Calculations on Ca3Pt4Zn7 (C2/m) with r2SCAN meta-GGA yield a reflectivity (450 nm) of 55 %, a reflectivity (550 nm) of 66 %, a reflectivity (633 nm) of 72 % and a reflectivity (650 nm) of 72 %.